loss of one H atom from adsorbed BH3 to the Mo(110) surface, leaving BH2* and H*, at a N(CH3)2 precoverage of 4.5 per nm², 1.12 nm² cell / rev-vdW-DF2 (remark: not checked against measurements; the layer rearranges into a higher form than its reference, and a lower one may exist) / energy of reaction with all species adsorbed separately -0.25 eV
dissociation of adsorbed cyclo[C(CH2CH3)(SiH2)CHCHCHCH] into cyclo[C(CH2CH3)(SiH)CHCHCHCH]* and H* on Co/Si-terminated CoSi2(110) / rev-vdW-DF2 (remark: not checked against measurements) / energy of reaction with all species adsorbed separately 0.06 eV
bond scission in WOCl4* giving WOCl3* + Cl* on Si-terminated tetragonal WSi2(112) after adsorption of an additional 14.5 Si atoms nm⁻², 1.24 nm² cell / r²SCAN+rVV10//rev-vdW-DF2 (remark: this method puts whole depositions too far uphill; the surface itself rearranges; the layer rearranges into a lower form than its reference; the search may have missed a lower arrangement of the layer) / energy of reaction with all species adsorbed separately -1.23 eV
non-crystalline Nb2O5, reaction Nb-O + HCl → Nb-Cl + H-O of one molecule with one Nb-O bond, at one 1.87 Å bond picked for a low product, with the attacked Nb bonded to 5 O, and the leaving O to 2 Nb at an angle of 111° to the bond / rev-vdW-DF2 on r²SCAN+rVV10 geometries (remark: the same calculation in r2SCAN+rVV10 missed its lab check on reaction energies; a learned potential made the glass; other bonds change too; the search is unsure in glasses with a metal; the molecule splits at another bond first; the attacked bond doesn't fully break) / reaction energy ΔE referenced to the isolated molecule and the bare glass, negative if favorable -0.79 eV
otherwise H-covered 2×1 surface of 3C-SiC(001), reaction SiH2(g) → SiH2* (addition to dangling bonds; one Si atom bonds to the bare site) at a bare Si atom, a neighbouring Si bears H, 1.52 nm² cell / HSE06-D3(BJ)//r²SCAN+rVV10 (remark: not checked against measurements; a structure isn't fully relaxed) / reaction energy ΔE, separated reactants → product -2.89 eV
surface reaction CH2CH* → CH2C* + H* over η2-CuAl(001) (Al/Cu termination, b < c < a setting) / r²SCAN+rVV10//rev-vdW-DF2 (remark: not checked against measurements) / energy of reaction with all species adsorbed separately 0.68 eV
otherwise clean Si(001)-2×1 with its in-plane lattice constant strained by −1.5%, reaction SiH2Cl* → SiH2* + Cl* (decomposition of an adsorbed fragment; the group's Cl moves to a surface Si atom that is three or more bonds from its site, and its Si atom bonds to a surface Si atom that is two bonds from its site) at the two atoms of one dimer (Si-SiH2Cl and Si-Cl), 2.29 nm² cell / rev-vdW-DF2//r²SCAN+rVV10 (remark: not checked against measurements; a state with two lone dangling bonds may have a lower, spin-polarized form; the reference surface relaxed to a lower form) / ΔrE -0.25 eV
elementary step CH3N(CH3)CH2CH2NCH3* + * → CH3N(CH3)CH2CHNCH3* + H* on Ni2Al3(10-11) with Al termination / rev-vdW-DF2 (remark: not checked against measurements) / energy of reaction with all species adsorbed separately -0.21 eV
Si0.5Ge0.5(100)-2×1 with one H saturating the dangling bond of each dimer atom, etch step H(g) → H (on the site's neighbour Ge), with the surface's Ge-Ge parted (the first reaction of H• near the Ge-Ge back bond of (*Ge)(*Si)GeH2; once the site has reacted with 1 H2), near the site: one Ge that starts bonded to Si at 2.39, Ge at 2.43, Ge at 2.44 and Ge at 2.45 Å, 1.22 nm² cell / rev-vdW-DF2//r²SCAN+rVV10 (remark: not checked against measurements; one random arrangement of the alloy) / ΔE (separated reactants → product) -1.02 eV
non-crystalline TiSi2O6, reaction Si-O + NH3 → Si-NH2 + H-O of one molecule with one Si-O bond, at one 1.61 Å bond picked as typical, with the attacked Si bonded to 4 O, and the leaving O to 2 Si at an angle of 134° to the bond / r²SCAN on r²SCAN+rVV10 geometries (remark: the same calculation in r2SCAN+rVV10 missed its lab check on reaction energies; a learned potential made the glass; other bonds change too; the search is unsure in glasses with a metal; the attacked bond doesn't fully break; counted from a lower form of the glass) / reaction energy ΔE referenced to the isolated molecule and the bare glass, negative if favorable 1.15 eV
adsorbed Al(CH3)3Cl splitting into adsorbed Al(CH3)2Cl and CH3 on θ-CuAl2(101) (Al/Cu-terminated) / r²SCAN+rVV10//rev-vdW-DF2 (remark: this method puts whole depositions too far uphill) / energy of reaction with all species adsorbed separately -0.96 eV
amorphous HfAl2O5, reaction Hf-O + H2 → Hf-H + H-O of one molecule with one Hf-O bond, at one 2 Å bond picked as typical, with the attacked Hf bonded to 7 O, and the leaving O to 1 Al and 2 Hf at angles of 103° and 121° to the bond / r²SCAN+rVV10 (remark: this method missed its lab check on reaction energies; a learned potential made the glass; the search is unsure in glasses with a metal; the attacked bond doesn't fully break) / reaction energy ΔE referenced to the isolated molecule and the bare glass, negative if favorable 1.63 eV
HI* dissociation step to H* + I* on CoAl(110), Al/Co termination, 3.3 I per nm² precoverage, 0.91 nm² cell / optB88-vdW//rev-vdW-DF2 (remark: not checked against measurements) / energy of reaction with all species adsorbed separately -2.39 eV
the reaction HfHCpCl2* → HfCpCl2* + H* on Hf/N-terminated HfN(100) / rev-vdW-DF2 (remark: this method puts whole depositions too far uphill) / energy of reaction with all species adsorbed separately 0.76 eV
ligand release Al(CH3CH(CH2)CH3)Br2* → AlBr2* + CH3CH(CH2)CH3* on the Al-terminated D023 ZrAl3(110) slab / optB88-vdW//rev-vdW-DF2 (remark: this method puts whole depositions too far uphill) / energy of reaction with all species adsorbed separately 0.27 eV
otherwise clean GaP(110), reaction CH3* + H* → CH4(g) (recombinative desorption) at two bonded surface atoms (Ga-CH3 and P-H), 1.25 nm² cell / HSE06-D3(BJ)//r²SCAN+rVV10 (remark: not checked against measurements) / reaction energy ΔE with the products at infinite separation 0.24 eV / reaction energy with the products still adsorbed 0.01 eV / volatile by-product desorption energy 0.23 eV
elementary step *CH2C(CH2)NH2 → *CH2C(CH2)NH + *H on the Ni/Si-terminated (010) facet of NiSi in the cell setting with b < a < c / rev-vdW-DF2 (remark: not checked against measurements) / energy of reaction with all species adsorbed separately -0.31 eV
non-crystalline SnO2, reaction Sn-O + NH3 → Sn-NH2 + H-O of one molecule with one Sn-O bond, mean over 3 typical bonds / rev-vdW-DF2 on r²SCAN+rVV10 geometries (remark: the same calculation in r2SCAN+rVV10 missed its lab check on reaction energies; a learned potential made the glass; the search is unsure in glasses with a metal; at some sites the attacked bond doesn't fully break; at some sites it includes a lasting rearrangement of the glass) / reaction energy ΔE referenced to the isolated molecule and the bare glass, negative if favorable 2.34 eV
non-crystalline GeO2, reaction Ge-O + HBr → Ge-Br + H-O of one molecule with one Ge-O bond, at one 1.74 Å bond picked as typical, with the attacked Ge bonded to 4 O, and the leaving O to 2 Ge at an angle of 127° to the bond / r²SCAN+rVV10 (remark: this method missed its lab check on reaction energies; a learned potential made the glass; the attacked bond doesn't fully break) / reaction energy ΔE referenced to the isolated molecule and the bare glass, negative if favorable 0.24 eV
anatase TiO2(001) surface hydroxylated with 4.7 singly coordinated (terminal) OH per nm², reaction O-H* + Si2Cl6 → O-Si(SiCl3)Cl2* + HCl (first ligand exchange; SiCl3 = trichlorosilyl), 1.28 nm² cell / rev-vdW-DF2//r²SCAN+rVV10 (remark: not checked against measurements) / reaction energy from separated reactants to separated products, best site found -0.52 eV
reaction Ir(C2H4)2(acac)* + H* → Ir(C2H4)2* + Hacac* on Ir(211), Hacac: acetylacetone (enol), acac: acetylacetonate / r²SCAN+rVV10//rev-vdW-DF2 (remark: this method puts whole depositions too far uphill) / energy of reaction with all species adsorbed separately -1.61 eV
clean AlN(000-1)-2×2 with Al adatoms, reaction NH2N(CH3)2(g) → NH2* + N(CH3)2* (dissociative adsorption; NH2 goes to the N rest atom and N(CH3)2 to the Al adatom) at an adatom and the nearest rest atom (bare Al and bare N), 1.00 nm² cell / r²SCAN+rVV10 (remark: not checked against measurements; a state may be no true minimum) / reaction energy ΔE, separated reactants → product -2.57 eV
bond-breaking step that turns adsorbed CH3OH into adsorbed CH3O plus hydrogen adatom on Si/Ti-terminated Ti5Si3(0001) / rev-vdW-DF2 (remark: not checked against measurements; the program warned about an electronic state) / energy of reaction with all species adsorbed separately -2.92 eV
splitting of surface-bound HCOOH into surface-bound CHOH and O on the rhodium (111) surface already carrying 1.3 cyclopentadienyl ligands per square nanometer, 1.57 nm² cell / optB88-vdW//rev-vdW-DF2 (remark: not checked against measurements) / energy of reaction with all species adsorbed separately 0.17 eV